Calculated properties

Q: What does PBEsol ΔSCF on r²SCAN+rVV10 geometries give for a surface Cu atom (bonded to 8 Cu, and to O of the adsorbate; 0.1 Å above the adsorbate-free surface's top heavy atom; one of 3 alike) beside reacted MoO2Cl2 (split into ClMoO2 (on Cu) and Cl (on Cu)) on pristine copper (100) substrate (adsorbed at a surface density of 0.99 × 10¹⁴ per cm²) (remark: its lab check passed, but had no case like this; other products may be lower)?
A: The binding energy of the Cu 2p3/2 photoemission line (zero at the Fermi level, calibrated using one measured line) is 932.58 eV and the Cu 2p3/2 binding energy shift relative to the substrate peak is -0.24 eV.